r2SCAN gives MgEuSi (Pnma) a B0 of 50 GPa.
HSE06 gives IrInSe3 (C2/m) a calculated electronic band gap of 0.73 eV.
r2SCAN+U predicts that TaTiCa2O6 (C2/m) has an electron mass in a direction 2° away from the perpendicular to the b–c plane of 0.63 m0, an electron effective mass along b of 1.1 m0 and an effective mass mn* for electrons 2° away from the c axis of 1.2 m0.
r2SCAN predicts that Sn3AuRh4La2 (P-4m2) has a cell volume per atom of 21.5 Å³/atom.